Simulation summary

Calculations on the hydrogen–yttrium complex (H_i–Y_Al) in α-alumina (space group R-3c, #167) (charge -1, atom: Y with 1 H at 1.83 Å and 6 O at 2.10 to 2.27 Å, part of the defect) with HSE06 ΔSCF on r2SCAN geometries (remark: such values missed their lab check, which had only other elements) yield an Y 3d binding energy minus that of yttrium substituting for aluminum in charge state 0 of -1.58 eV.